With LAK on r2SCAN geometries, we obtain for an O atom (bonded to 2 Ga and 1 Zn at 1.85 to 1.91 Å) in amorphous InGaZnO4 of low density (4.75 g/cm³) (defect-free, quenched sample 2) (remark: such values missed their lab check; a learned potential made the glass) a ¹⁷O QCC (C_Q) of 5.13 MHz.